Calculations on a substitutional Ga impurity at the Sn site in ordered BeSnP1.5As0.5 (C2) (substitution level 1/8) with DFT-LDA yield a calculated widest band gap in the vicinity of the Fermi level of 0.732 eV and a calculated energy gap between occupied and unoccupied states of 0.000 eV.